First-principles data

Formula & Space group & System & Method & Remark & Mean absolute value of the on-site magnetic moments m$_i$ [μ_B] & Maximum absolute atomic magnetic moment [μ_B] \\
\hline
cobalt aluminide & Pm$\bar{3}$m & random distribution of interstitial carbon, 2.8 for every 100 sites of the host lattice, starting from ferromagnetic order & LDA on PBEsol geometries & - & 0.03 & 0.42 \\
RuAl & Pm-3m & randomly placed Ru atoms on Al sites, 6.1 per 100 lattice sites, or 12% of the Al sites, begun with parallel moments & LDA on PBEsol geometries & - & 0.05 & 1.19 \\
dicobalt silicide & Pnma & cobalt atoms randomly occupying silicon lattice sites, 36% of Si sites or 12.0 defects per 100 total sites, initial magnetic moments parallel & DFT-PBEsol & any ferromagnetism of this host is weak, and may not be real & 0.81 & 1.76 \\